DFT results

With r2SCAN+rVV10, we obtain for a free-standing (111) film of 5 cation layers cut from non-polar orthorhombic (Pbcn) HfO2 (indexed on a 4.9 × 5.7 × 5.2 Å cell, at -3% biaxial strain, bare) (remark: not checked against measurements; the film left that phase as it relaxed, and what it became depends on the search) an ECoN in cation layer 1 from the surface (mean of both sides) of 5.5, an ECoN in cation layer 2 from the surface (mean of both sides) of 6.5 and an ECoN in cation layer 3 from the surface (mean of both sides) of 6.4. Calculations on a free-standing (-101) film of 6 cation layers cut from monoclinic (P21/c) Hf0.5Zr0.5O2 (Hf and Zr in alternate planes, bare) with r2SCAN+rVV10 (remark: not checked against measurements) yield an ECoN in cation layer 1 from the surface (mean of both sides) of 4.8, an ECoN in cation layer 2 from the surface (mean of both sides) of 6.8 and an ECoN in cation layer 3 from the surface (mean of both sides) of 7.0.